C on O's site with added H near the interface of amorphous HfO2 on amorphous In3GaZn2O8, 0.5 Å into the amorphous In3GaZn2O8 from interface 1
functional: HISS
remark: one site in one model; a metastable level in HSE06; the glass itself may hold the carrier; the passivant doesn't stay bonded at the defect; includes a wider rearrangement of the stack; the same calculation in HSE06 missed its lab check
(+5/+4) charge transition level above the VBM of amorphous In₃GaZn₂O₈: 3.19 eV

interstitial O near the a-Al₂O₃/a-In₃GaZn₂O₈ interface, z = 1.3 Å into a-Al₂O₃ (z = 0 at interface 1), nearest bonded atoms 2 O at q = +2 and 3 Al at q = -2
functional: HSE
remark: one site in one model; one charge is only metastable; the glass itself may hold the carrier; includes a wider rearrangement of the stack; not converged with the cell's size; its depth differs with its charge; this method missed its lab check
(+2/+1) charge transition level above the VBM of amorphous In₃GaZn₂O₈: -0.01 eV
conduction band minimum of amorphous In₃GaZn₂O₈ minus the (+2/+1) charge transition level: 2.27 eV
(+2/+1) charge transition level above the VBM of amorphous Al₂O₃: -0.12 eV
conduction band minimum of amorphous Al₂O₃ minus the (+2/+1) charge transition level: 5.55 eV